Computed values

| Compound | Space group | System | Functional | Computed bandgap energy [eV] |
|---|---|---|---|---|
| orthorhombic Sn3PbSi2 | Imm2 | +3.6% biaxial strain in (100), no Poisson relaxation | HSE06 | 0.00 |
| cubic YPt2In | Fm-3m | lattice fixed to that of ScPt2In | mBEEF | 0.00 |
| VRhGe | F-43m | - | rSCAN | 0.59 |
| Ti6As | P-31m | - | PBEsol+DMFT | 0.00 |
| monoclinic Fr2CuAgSO3 | Cm | - | PBEsol | 0.78 |
| monoclinic ordered Sc0.5Ga0.5N | C2/m | lattice fixed to that of ScInN2 | HSE06 | 2.01 |
| monoclinic LuWO4 | P2/c | under biaxial strain of +1.6% in the (010) plane | HSE06 | 0.00 |
| tetragonal Cu2NiAl3 | P4/mmm | - | HSE12s | 0.00 |